Calculated properties

* CaAu4P2 (R-3m): r2SCAN meta-GGA energy of formation -0.28 eV/atom
* Hf4Nb3C6 (No. 166): PET-OMAD-S (machine-learned potential) energy of formation -0.46 eV/atom
* nickel niobate (No. 113): r2SCAN meta-GGA energy of formation -2.58 eV/atom
* titanium(III) oxide (No. 206): DFT-LDA (remark: doubtful) energy of formation -3.24 eV/atom; vs experiment: Ti2O3 (trigonal, R-3c): formation enthalpy = -1521 kJ/mol, or -3.153 eV/atom (298 K)
* SrAuAs (No. 194): PET-OMAD-S (machine-learned potential) energy of formation -0.92 eV/atom
* ordered GeSe0.5Te0.5 (No. 8): SevenNet-0 (machine-learned potential) energy of formation -0.18 eV/atom
* VNi5 (No. 12): MACE-MPA-0 (machine-learned potential) energy of formation -0.16 eV/atom
* strontium orthostannate (No. 70): r2SCAN meta-GGA energy of formation -2.56 eV/atom
* Cd3HgTe4 (Pmm2): HSE06 hybrid DFT energy of formation -0.51 eV/atom
* SrNiPdSi (No. 187): SevenNet-0 (machine-learned potential) energy of formation -0.59 eV/atom
* EuAg2Ga2 (I4/mmm): r2SCAN meta-GGA energy of formation -0.37 eV/atom
* Rh3Pt (No. 139): PET-OMat-S (machine-learned potential) energy of formation -0.02 eV/atom
* Cu2CdSnSTe3 (No. 8): MS0 (remark: doubtful: it includes the strain energy of another functional's geometry) energy of formation -0.24 eV/atom
* ordered ZnS0.6Se0.4 (No. 8): DFT (PBEsol) energy of formation -0.75 eV/atom
* AuCuAgSn (No. 40): r2SCAN meta-GGA energy of formation 0.02 eV/atom
* Sc3TaCo4 (No. 123): RPA@r²SCAN energy of formation -0.24 eV/atom